Calculated properties

1. Hf<sub>3</sub>Se<sub>6</sub>SnTe<sub>2</sub> in Cm, monoclinic, sheet, 2L: r2SCAN+D3(BJ)+SOC (remark: doubtful) vacuum work function 5.50 eV
2. Ti2Os3RuSi2 in Pn-3m: HSE06 computed VBM–CBM gap 0.75 eV